Computed values

HSE06-D3(BJ)//r2SCAN+rVV10 predicts that the reaction Mo(NMe2)3* + H2 → MoH(NMe2)2* + HNMe2 on a-SiO2 (4.1 OH/nm²) after the reaction O-H* + Mo(NMe2)4 → O-Mo(NMe2)3* + HNMe2 (A = 1.45 nm² per cell) (remark: not checked against measurements; a structure isn't fully relaxed; one patch of a glass that a learned potential made; the adsorbed molecule has a nearly broken bond; the slab has a lower form) has an activation barrier (from the adsorbed state) of 0.81 eV.

HSE06 predicts that the nitrogen-vacancy pair (N_O–V_O) in InGaZnO4 in P2/m (cation-ordered cell, minimum-energy defect configuration for every charge state) (remark: its two charges lie on unlike sites or axes; a charge isn't stable at this strain; not checked against measurements) has a transition level above the valence band top at +2% biaxial strain in the (001) plane (+1/-1) of 2.989 eV.